Compound; Symmetry; System; Method; Remark; Result; measured
WMoPb2O8; I-4; -; DFT (PBEsol); -; hole conductivity effective mass (directional harmonic mean) 1.356 mₑ; -
In5P4As; R3m; -3% equibiaxial strain in (0001); PBE+D3; -; "elastic strain energy 19.87 meV/atom; ⟨σ_∥⟩ (tension positive) -4.123 GPa"; -
Ge4STe3; Pm; +1.5% equibiaxial strain in (001); rev-vdW-DF2; -; strain perpendicular to the (001) plane -0.093 %; -
ReW3S4Se4; P3m1; -; rev-vdW-DF2; -; average DOS within approximately ±0.4 eV of the Fermi level 0.244 states/eV per atom; -
Hf2ZrBa3O9; P4/mmm; -; PBE+rVV10L; -; atomic volume 14.8 Å3/atom; -
ZrCu; Pm-3m; +0.5% uniaxial deformation along [110]; PET-OMat-S (machine-learned potential); -; atomic volume 17.4 Å3/atom; -
NiPtCoFe; Pmmm; -; DFT (r2SCAN); doubtful: it includes the strain energy of another functional's geometry; formation energy from the elements -0.22 eV atom⁻¹; -
beta-bismuth monoiodide; C2/m; under uniaxial strain of +2.25% in the [100] direction, other dimensions fixed; PBE+D3(BJ); -; "elastic strain energy 1.329 meV/atom; uniaxial stress σ (positive in tension) 0.478 GPa"; -
GaScN2; P-4m2; -; SevenNet-0 (machine-learned potential); -; atomic volume 13.2 Å3/atom; -
CrTaO4 (chromium tantalate); I41md; +0.8% equibiaxial strain in (110); DFT (PBEsol); -; atomic volume 10.8 Å3/atom; -
SiSn; P63mc; -; PET-OMat-S (machine-learned potential); -; atomic volume 28.0 Å3/atom; -
Y2O3 (yttrium oxide); P42/nnm; -; DFT (PBEsol); -; formation energy from the elements -3.20 eV atom⁻¹; Y2O3 (Ia-3): formation enthalpy = -1907 kJ/mol, or -3.953 eV/atom (298 K)
Zn3CaO4; I-42m; -; DFT (LDA); -; calculated bandgap 1.74 eV; -
WSb; P63/mmc; -; DFT (PBEsol); doubtful; "average DOS within approximately ±0.2 eV of the Fermi level 0.482 states/eV per atom; ⟨v_F⟩ 3.733 10⁵ m/s"; -
MoW3O12; I4mm; +0.8% uniaxial deformation along [001]; DFT (r2SCAN); -; m_e* 0.27 mₑ; -
calcite-type gallium borate; -; -; HSEsol; -; calculated bandgap 5.65 eV; -
GaAlN2; R-3m; -1% biaxial strain in the (0001) plane; DFT (PBEsol); without LO-TO splitting; ω_max(Γ) 697 cm^-1; -
Li4Ag3NaS4; P-43m; -; HSEsol; -; calculated min. direct gap 2.022 eV; -
Ti2ZrHfSi2Ge2; Pm; -1% equibiaxial strain in (100); DFT (r2SCAN); -; "lattice constant a 6.872 Å; cell parameter along the b axis 3.721 Å; c lattice constant 10.28 Å; volumetric mass density 7.162 g/cm3; average distance from each atom to its closest neighbor 2.559 Å; shortest center-to-vertex distance in the Ti coordination polyhedron 2.564 Å"; -
AlYN2; P-4m2; -; DFT (PBEsol); -; hole conductivity effective mass (directional harmonic mean) 1.166 mₑ; -
CaRbClI2; P4/mmm; pressure: 4 GPa; DFT (PBE); without LO-TO splitting; ω_max(Γ) 361 cm^-1; -
Mo4Zr8CN3; P-3m1; pressure: 8 GPa; DFT (r2SCAN); -; volume change -4.266 %; -
PtSi (platinum silicide); P63mc; -; DFT (PBEsol); -; "average DOS within approximately ±0.2 eV of the Fermi level 0.303 states/eV per atom; ⟨v_F⟩ 9.695 10⁵ m/s; energy relative to the Pnma phase 374.9 meV/atom"; -
B3P2As; I-4m2; -; DFT (r2SCAN); -; "lattice constant a 3.263 Å; c lattice constant 13.86 Å; volumetric mass density 3.810 g/cm3; average distance from each atom to its closest neighbor 1.986 Å; shortest center-to-vertex distance in the As coordination polyhedron 2.044 Å; maximum first-shell bond length around arsenic 2.044 Å"; -